Simulation summary

We ran DFT (r2SCAN) on Ti2CrSn4 [P21/m] (nonmagnetic calculation) and found that its mean atomic volume is 20 Å3/atom.
When Ti4Mo [Fmmm] is calculated with DFT (r2SCAN), the mean atomic volume is 17 Å3/atom.
We ran r2SCAN+rVV10 on Mn5CP2 [Pbam] and found that its mean atomic volume is 11 Å3/atom.
When Ba3Ni2SeO9 [P3m1] is calculated with r2SCAN+U, the mean atomic volume is 13 Å3/atom.